reaction Ir(MeCp)* → Ir(cyclo[C(CH2)CHCHCHCH])* + H* on Ir(111) by harmonic transition-state theory on optB88-vdW//rev-vdW-DF2 (remark: the same calculation in rev-vdW-DF2 missed its lab check on barriers; the barrier may be too low, as DFT didn't follow the whole path) -> log10 of the forward rate constant in s⁻¹ (200 °C) 3.2, log10 of the forward rate constant in s⁻¹ (300 °C) 4.8, log10 of the forward rate constant in s⁻¹ (400 °C) 5.9, log10 of the backward rate constant in s⁻¹ (300 °C, per site at unit coverages) 6.3